First-principles data

With r2SCAN, we obtain for TiIrZnGa in F4̄3m a cell length a of 6.123 Å, a volumetric mass density of 10.86 g/cc, an average nearest-neighbor distance of 2.651 Å and a closest atom–atom distance of 2.651 Å.
With PET-OMat-S (machine-learned potential), we obtain for Be₂Zn₂CdSSe₄ in Imm2 an isotropic shear modulus μ (Hill approximation) of 31.17 GPa, an E_Hill of 79.73 GPa, a highest zone-center phonon frequency of the computed cell of 506.2 cm-1, a mixing enthalpy with respect to Imm2 Be₂Cd₃SSe₄ and Imm2 Be₂Zn₃SSe₄ of 6.761 meV per atom, a Poisson's ratio from the Hill-averaged bulk and shear moduli of 0.279 and a polycrystalline longitudinal elastic wave velocity vl of 4.634 km/s.
With MVS, we obtain for a (112̄0) thin film of YNi₂Ga (approximately 12 Å thick, indexed in the ordered unit cell, with Al on the outermost Ga sites) a work function of 4.2 eV.
Calculations on Vac_Al× in BaSrAl₄O₈ in P3̄1m (periodic cell with 42 atoms) with BEEF-vdW yield a calculated width of the largest electronic gap close to EF of 3.890 eV and a calculated energy of the lowest unoccupied state relative to the highest occupied state of 0.092 eV.